HSE run on rutile stannic oxide (P42/mnm, #136), chromium at the tin position, charge 0, spin 1, about D2h symmetry, nucleus: Sn with 6 O at 2.05 to 2.08 Å, 3.16 Å from the atom with the most spin, mean of 2 alike (remark: the isotropic part lacks core polarization) finished: tin-119 hyperfine tensor eigenvalue with the smallest absolute value = -169 MHz, ¹¹⁹Sn hyperfine A-tensor eigenvalue with the second-largest absolute value = -170 MHz, principal ¹¹⁹Sn hyperfine coupling constant of largest magnitude = -182 MHz
HSE run on C (Fd-3m), Mg on C's site next to Sn on C's site, charge +1, spin 1/2, about Cs symmetry, nucleus: Sn with 6 C at 1.97 to 2.31 Å and 1 Mg at 2.26 Å, part of the defect, 1.99 Å from the atom with the most spin (remark: the isotropic part lacks core polarization) finished: tin-119 hyperfine tensor eigenvalue with the smallest absolute value = 726 MHz, ¹¹⁹Sn hyperfine A-tensor eigenvalue with the second-largest absolute value = 865 MHz, principal ¹¹⁹Sn hyperfine coupling constant of largest magnitude = 883 MHz
HSE run on wurtzite gallium(III) nitride, tin at the gallium position complexed with a nitrogen monovacancy, charge +1, spin 1/2, about C1 symmetry, nucleus: Sn with 3 N at 2.10 to 2.13 Å, part of the defect, 3.04 Å from the atom with the most spin (remark: the isotropic part lacks core polarization) finished: tin-119 hyperfine tensor eigenvalue with the smallest absolute value = -1079 MHz, ¹¹⁹Sn hyperfine A-tensor eigenvalue with the second-largest absolute value = -1123 MHz, principal ¹¹⁹Sn hyperfine coupling constant of largest magnitude = -1461 MHz